Q: What does transition-state theory on r2SCAN+rVV10 give for the etch step (*O)3SiF + SF4(g) → (*O)2SiF2 + *OSF3 (SF4 breaking the Si-O back bond) on amorphous SiO2 with 4.1 OH per nm² (at the Si that starts bonded to F at 1.58, O at 1.60, O at 1.61 and O at 1.63 Å, whose 1.60 Å bond breaks, 1.45 nm² cell) (remark: this method missed its lab check on barriers; one patch of a glass that a learned potential made; one site of one small amorphous model; the reference surface relaxed to a lower form; the surface is metastable, as it has a lower form)?
A: The log10 of the reaction rate per free site in s⁻¹ from the gas phase at 1 Torr and 25 °C is -6.5, the log10 of the reaction rate per free site in s⁻¹ from the gas phase at 1 Torr and 250 °C is -3.5, the log10 of the reaction rate per free site in s⁻¹ from the gas phase at 1 Torr and 600 °C is -1.7, the common logarithm of the rate coefficient in s⁻¹ for crossing the barrier from the adsorbed state at 25 °C is -3.7, the common logarithm of the rate coefficient in s⁻¹ for crossing the barrier from the adsorbed state at 250 °C is 2.8 and the common logarithm of the rate coefficient in s⁻¹ for crossing the barrier from the adsorbed state at 600 °C is 6.3.

Q: What does transition-state theory on HSE06-D3(BJ)//r2SCAN+rVV10 give for the etch step (*Si)2(*SiH)Si(OH) + HCl(g) → (*Si)2SiCl(OH) + *SiH2 (HCl breaking the Si-Si dimer bond) on OH,H-co-terminated Si(100)-(2×1), one OH and one H per dimer, with same-side placement of every OH in the row (surface unit cell of 1.18 nm²) (remark: r2SCAN+rVV10 missed its lab check on barriers)?
A: The log10 of the reaction rate per free site (s⁻¹) from the gas at 1 Torr and 25 °C is -7.6, the log10 of the reaction rate per free site (s⁻¹) from the gas at 1 Torr and 250 °C is -3.3, the log10 of the reaction rate per free site (s⁻¹) from the gas at 1 Torr and 600 °C is -0.9, the log10 of the unimolecular rate constant in s⁻¹ at 25 °C, adsorbed state to transition state is -5.5, the log10 of the unimolecular rate constant in s⁻¹ at 250 °C, adsorbed state to transition state is 2.3 and the log10 of the unimolecular rate constant in s⁻¹ at 600 °C, adsorbed state to transition state is 6.5.